Computed values

Cd6S4SeTe [R3], mercury-on-cadmium substitution (next to 3 S and 1 Se), 1 in 12 | r²SCAN+D3(BJ) | substitution energy: 1.1 eV